DFT results

Compound & System & Functional & Remark & S 2p3/2 core-level binding energy (CLBE, from the surface's pre-adsorption vacuum level, aligned to one measured peak) [eV] \\
\hline
monoclinic HfO$_{2}$(-111) fluorinated to 18.3 F atoms/nm² & S atom (bonded to 2 H, and to Hf of the surface) of intact adsorbed H2S, surface coverage 0.76 nm⁻² & PBEsol ΔSCF on r2SCAN+rVV10 geometries & its lab check passed, but had no case like this; the surface is metastable, as it has a lower form; a bond of the surface opens & 170.41 \\